Computed values

Formula	Symmetry	Case	Method	Remark	Result
AcZn₂PN₄	No. 121	neutral Zn vacancy defect, 32-site supercell, all Δμ = 0 relative to the elemental phases	r²SCAN	-	E_form 2.6 eV
Sn₅Ge₅Si₆	No. 156	In replacing Ge (site 5 of 5), site fraction 1/15	r²SCAN+D3(BJ)	-	substitution energy E_sub 0.1 eV
ScHfZr₆	No. 187	neutral Hf-on-Zr antisite defect (site 2 of 2), 24-site supercell, all Δμ = 0 relative to the elemental phases	DFT-LDA	doubtful: it includes the strain energy of another functional's geometry	E_form 0.1 eV
(111) Mn₈N surface	No. 225	4.1 Å thick film	PBEsol+DMFT	-	computed E_gap 0.0 eV
(11-20) RbLiPbCl₆ surface	No. 149	9.9 Å thick film	GGA-PBEsol	-	conduction band minimum below the vacuum level 6.2 eV
LaFeSi₃	No. 107	neutral Fe vacancy defect, supercell size: 25 atoms	r²SCAN	-	average DOS within approximately ±0.4 eV of the Fermi level 0.408 states/eV per atom
Ga3NP2	Imm2	(010) surface, 5.5 Å film	HSE	-	computed E_gap 1.4 eV
InAl₂NAs₂	-	thin film exposing the (11-20) face, thickness ≈ 8 Å, indices referred to the ordered cell, P substituted for the outermost As	HSE	doubtful: the k-points may have missed a band edge, or a crossing of bands	computed E_gap 1.7 eV